crystal & space group & system & functional & result \\
\hline
SrHgPBr & Pmm2 & -1% uniaxial strain along [010] & revPBE+D3(BJ) & computed bandgap energy 0.33 eV \\
Cu$_2$GaAlTe$_4$ & I-4 & - & PET-OMat-S (machine-learned potential) & lowest optical phonon frequency at Γ (imaginary shown as negative) 52.56 cm^-1 \\
Zr3Nb3C2N4 & P4mm & +1.5% biaxial strain in the (001) plane & PBE & unit-cell parameter a 3.246 Å; unit-cell edge length c 13.58 Å; ρ 7.338 g/cm3; average distance from each atom to its closest neighbor 2.232 Å; shortest bond length from Zr to its first coordination sphere 2.238 Å; longest Zr–neighbour distance in the first coordination sphere 2.332 Å \\
CaCuOTe & Pmmm & - & PBE & formation energy per atom -0.70 eV per atom \\